[r²SCAN+rVV10] supported Ta_4 cluster on a single layer of WS₂, lowest form found, unreacted with the surface (remark: this method missed its lab check; the intact adatom is only metastable; rests on an intact structure that is metastable against reacting with the surface; the program warned about an electronic state): E_b = [n E_adatom/slab − E_cluster/slab − (n − 1) E_slab]/n = 2.75 eV, energy required to detach a single atom from the cluster onto the bare surface as an isolated adatom = 3.91 eV
[RPBE] Ni_6 on clean TiC(100), lowest form found, unreacted with the surface (remark: the same calculation in r2SCAN+rVV10 missed its lab check; the program warned about an electronic state): E_b = [n E_adatom/slab − E_cluster/slab − (n − 1) E_slab]/n = 0.65 eV, energy required to detach a single atom from the cluster onto the bare surface as an isolated adatom = 0.51 eV, formation energy per metal atom (reference: bulk metal) = 0.66 eV, E_bind per atom, free-atom reference (positive = stable) = 3.47 eV, splitting energy into 4-atom + 2-atom adsorbed clusters = 0.84 eV, splitting energy into 3-atom + 3-atom adsorbed clusters = 1.42 eV
[DFT (PBEsol)] supported Mg_2 cluster on a single layer of MoTe₂, lowest form found, unreacted with the surface (remark: the same calculation in r2SCAN+rVV10 missed its lab check; a cluster changed between flat and heaped in this method): E_b = [n E_adatom/slab − E_cluster/slab − (n − 1) E_slab]/n = 0.19 eV, energy required to detach a single atom from the cluster onto the bare surface as an isolated adatom = 0.38 eV, formation energy per metal atom (reference: bulk metal) = 1.14 eV, E_bind per atom, free-atom reference (positive = stable) = 0.58 eV
[RPBE] In_2/WC(0001)-W (clean surface, W-terminated), lowest form found, unreacted with the surface (remark: the same calculation in r2SCAN+rVV10 missed its lab check): E_b = [n E_adatom/slab − E_cluster/slab − (n − 1) E_slab]/n = 0.11 eV, energy required to detach a single atom from the cluster onto the bare surface as an isolated adatom = 0.22 eV, E_bind per atom, free-atom reference (positive = stable) = 2.41 eV
[rev-vdW-DF2] Sn_3 on bare Si(100)-p(2×2) featuring buckled surface dimers, no passivation, lowest form found, unreacted with the surface (remark: the same calculation in r2SCAN+rVV10 missed its lab check; may include a change of the surface itself): E_b = [n E_adatom/slab − E_cluster/slab − (n − 1) E_slab]/n = 0.32 eV, energy required to detach a single atom from the cluster onto the bare surface as an isolated adatom = 0.52 eV
[RPBE] Sn_5 on clean RuO₂(110), lowest form found, unreacted with the surface (remark: the same calculation in r2SCAN+rVV10 missed its lab check; the slab's magnetism may be an artefact): E_b = [n E_adatom/slab − E_cluster/slab − (n − 1) E_slab]/n = -0.23 eV, energy required to detach a single atom from the cluster onto the bare surface as an isolated adatom = -0.21 eV, E_bind per atom, free-atom reference (positive = stable) = 3.05 eV
[r²SCAN+rVV10] a 4-atom Sb cluster on monolayer 1T-HfS2, lowest form found, unreacted with the surface (remark: this method missed its lab check): E_b = [n E_adatom/slab − E_cluster/slab − (n − 1) E_slab]/n = 1.91 eV, energy required to detach a single atom from the cluster onto the bare surface as an isolated adatom = 2.94 eV, E_bind per atom, free-atom reference (positive = stable) = 2.39 eV, splitting energy into 2-atom + 2-atom adsorbed clusters = 3.26 eV
[r²SCAN+rVV10] Rh_3 on clean IrO₂(110), lowest form found, unreacted with the surface (remark: this method missed its lab check; may include a change of the surface itself; a much lower form may have been missed; the heaped form may be barely stable, or a saddle; the thin slab distorts): E_b = [n E_adatom/slab − E_cluster/slab − (n − 1) E_slab]/n = 0.52 eV, energy required to detach a single atom from the cluster onto the bare surface as an isolated adatom = 0.56 eV, formation energy per metal atom (reference: bulk metal) = 1.31 eV, E_bind per atom, free-atom reference (positive = stable) = 4.48 eV
[r²SCAN+rVV10] a 5-atom Ni cluster on bare cubic TaN(100), distorted, lowest form found, unreacted with the surface (remark: this method missed its lab check; the slab's magnetism may be an artefact; a soft, vacancy-free slab, unlike the real crystal): E_b = [n E_adatom/slab − E_cluster/slab − (n − 1) E_slab]/n = 0.56 eV, energy required to detach a single atom from the cluster onto the bare surface as an isolated adatom = 0.83 eV
[r²SCAN+rVV10] Re5 cluster on Ti(0001), lowest form found, unreacted with the surface (remark: this method missed its lab check; the slab's magnetism may be an artefact): E_b = [n E_adatom/slab − E_cluster/slab − (n − 1) E_slab]/n = 0.61 eV, energy required to detach a single atom from the cluster onto the bare surface as an isolated adatom = 0.86 eV, formation energy per metal atom (reference: bulk metal) = 1.14 eV, E_bind per atom, free-atom reference (positive = stable) = 6.82 eV, splitting energy into 3-atom + 2-atom adsorbed clusters = 1.56 eV
[r²SCAN+rVV10] a 3-atom Ta cluster on bare ZrN(100), lowest form found, unreacted with the surface (remark: this method missed its lab check): E_b = [n E_adatom/slab − E_cluster/slab − (n − 1) E_slab]/n = 1.23 eV, energy required to detach a single atom from the cluster onto the bare surface as an isolated adatom = 1.67 eV, formation energy per metal atom (reference: bulk metal) = 2.26 eV, E_bind per atom, free-atom reference (positive = stable) = 6.05 eV
[r²SCAN+rVV10] Fe_3 supported on single-layer h-BN, lowest form found, unreacted with the surface (remark: this method missed its lab check): E_b = [n E_adatom/slab − E_cluster/slab − (n − 1) E_slab]/n = 1.35 eV, energy required to detach a single atom from the cluster onto the bare surface as an isolated adatom = 2.42 eV, formation energy per metal atom (reference: bulk metal) = 3.15 eV, E_bind per atom, free-atom reference (positive = stable) = 1.74 eV
[DFT (PBEsol)] niobium cluster of 5 atoms on Ru(0001) precovered with a complete H layer in fcc threefold hollows, lowest form found, unreacted with the surface (remark: the same calculation in r2SCAN+rVV10 missed its lab check; a larger cell may hold a lower, longer shape; rests on an intact structure that is metastable against reacting with the surface): E_b = [n E_adatom/slab − E_cluster/slab − (n − 1) E_slab]/n = 0.21 eV, energy required to detach a single atom from the cluster onto the bare surface as an isolated adatom = 0.78 eV, formation energy per metal atom (reference: bulk metal) = 1.40 eV, splitting energy into 3-atom + 2-atom adsorbed clusters = 1.45 eV
[rev-vdW-DF2] 3-atom Al cluster on β-Si₃N₄(101̄0) with 4.5 NH₂ and 4.5 NH per nm², lowest form found, unreacted with the surface (remark: the same calculation in r2SCAN+rVV10 missed its lab check; may include a change of the surface itself; the flat form isn't level): E_b = [n E_adatom/slab − E_cluster/slab − (n − 1) E_slab]/n = 0.85 eV
[RPBE] Pd6 cluster on Ir(111), lowest form found, unreacted with the surface (remark: the same calculation in r2SCAN+rVV10 missed its lab check; a larger cell may hold a lower, longer shape): E_b = [n E_adatom/slab − E_cluster/slab − (n − 1) E_slab]/n = 0.18 eV, energy required to detach a single atom from the cluster onto the bare surface as an isolated adatom = 0.31 eV, E_bind per atom, free-atom reference (positive = stable) = 3.12 eV, splitting energy into 4-atom + 2-atom adsorbed clusters = 0.49 eV, splitting energy into 3-atom + 3-atom adsorbed clusters = 0.47 eV
[rev-vdW-DF2] Ag_4 on bare Ge(100)-p(2×2) featuring buckled surface dimers, no passivation, lowest form found, unreacted with the surface (remark: the same calculation in r2SCAN+rVV10 missed its lab check; may include a change of the surface itself): E_b = [n E_adatom/slab − E_cluster/slab − (n − 1) E_slab]/n = 0.22 eV
[rev-vdW-DF2] Sb6 adsorbed on single-layer 1T-SnS₂, lowest form found, unreacted with the surface (remark: the same calculation in r2SCAN+rVV10 missed its lab check; a cluster changed between flat and heaped in this method; the flat form isn't level): E_b = [n E_adatom/slab − E_cluster/slab − (n − 1) E_slab]/n = 1.03 eV, energy required to detach a single atom from the cluster onto the bare surface as an isolated adatom = 0.89 eV, E_bind per atom, free-atom reference (positive = stable) = 2.54 eV, splitting energy into 4-atom + 2-atom adsorbed clusters = 1.07 eV, splitting energy into 3-atom + 3-atom adsorbed clusters = 0.89 eV
[rev-vdW-DF2] a 4-atom Nb cluster on hydroxylated α-Al2O3(0001), with 15.3 bridging OH per nm², lowest form found, unreacted with the surface (remark: the same calculation in r2SCAN+rVV10 missed its lab check; rests on an intact structure that is metastable against reacting with the surface): E_b = [n E_adatom/slab − E_cluster/slab − (n − 1) E_slab]/n = 2.91 eV, formation energy per metal atom (reference: bulk metal) = 2.96 eV, splitting energy into 2-atom + 2-atom adsorbed clusters = 3.72 eV
[rev-vdW-DF2] Pd ad-cluster of 6 atoms on a freestanding MoS₂ sheet one layer thick, lacking one in 16 of its top S atoms, lowest form found, unreacted with the surface (remark: the same calculation in r2SCAN+rVV10 missed its lab check; each separated part has a vacancy of its own): E_b = [n E_adatom/slab − E_cluster/slab − (n − 1) E_slab]/n = -1.10 eV, energy required to detach a single atom from the cluster onto the bare surface as an isolated adatom = -0.63 eV, splitting energy into 4-atom + 2-atom adsorbed clusters = -0.17 eV, splitting energy into 3-atom + 3-atom adsorbed clusters = 0.06 eV
[DFT (PBEsol)] a 5-atom Zn cluster on graphene, lowest form found, unreacted with the surface (remark: the same calculation in r2SCAN+rVV10 missed its lab check; a larger cell may hold a lower, longer shape): E_b = [n E_adatom/slab − E_cluster/slab − (n − 1) E_slab]/n = 0.36 eV, energy required to detach a single atom from the cluster onto the bare surface as an isolated adatom = 0.32 eV, formation energy per metal atom (reference: bulk metal) = 1.17 eV, E_bind per atom, free-atom reference (positive = stable) = 0.41 eV, splitting energy into 3-atom + 2-atom adsorbed clusters = 1.10 eV
[RPBE] a 4-atom Sb cluster on W(110), with half a layer of O in threefold hollows (2×1), lowest form found, unreacted with the surface (remark: the same calculation in r2SCAN+rVV10 missed its lab check; a larger cell may hold a lower, longer shape; the flat form isn't level): E_b = [n E_adatom/slab − E_cluster/slab − (n − 1) E_slab]/n = -0.31 eV, energy required to detach a single atom from the cluster onto the bare surface as an isolated adatom = -1.08 eV, E_bind per atom, free-atom reference (positive = stable) = 2.35 eV, splitting energy into 2-atom + 2-atom adsorbed clusters = -1.06 eV